First-principles data

gaseous ZnEt2(NH3), name: amminediethylzinc by ωB97X-D3(BJ) → E_ZPE 4.527 eV
gaseous GaH2(NHMe), name: dihydrido(methylamido)gallium by ωB97X-D3(BJ) → E_ZPE 1.855 eV
gaseous WF5, name: tungsten pentafluoride by ωB97X-D3(BJ) → E_ZPE 0.291 eV, harmonic frequency of the softest vibrational mode 37 cm^-1, highest harmonic vibrational frequency 760 cm^-1
gaseous GaMe3(C2H4), name: (ethylene)trimethylgallium by ωB97X-D3(BJ) → E_ZPE 4.384 eV
gaseous V(SH), name: (sulfanyl)vanadium by ωB97X-D3(BJ) → E_ZPE 0.224 eV
gaseous i-Si4H10, name: isotetrasilane by ωB97X-D3(BJ) → E_ZPE 2.306 eV
gaseous Zr(MeCp)Me(OMe)⁺, singlet, cation of: methoxo(methyl)(methylcyclopentadienyl)zirconium by ωB97X-D3(BJ) → E_ZPE 5.173 eV
gaseous InCl(NH2)⁺, singlet, cation of: amidochloroindium by ωB97X-D3(BJ) → E_ZPE 0.715 eV, harmonic frequency of the softest vibrational mode 124 cm^-1, highest harmonic vibrational frequency 3637 cm^-1